DFT results

interface of β-Al₀.₂₅In₀.₂₅Ga₁.₅O₃ with β-AlIn₀.₅Ga₀.₅O₃ grown on β-Ga₂O₃(2̄01) by a dielectric-dependent hybrid + SOC (remark: this method failed a lab check: barrier for holes) -> hole barrier from the first layer into the second -0.111 eV
interface of β-Al₀.₂₅In₀.₂₅Ga₁.₅O₃ with β-Ga₂O₃ grown on β-Ga₂O₃(2̄01) by a dielectric-dependent hybrid + SOC (remark: this method failed a lab check: barrier for holes) -> hole barrier from the first layer into the second 0.0981 eV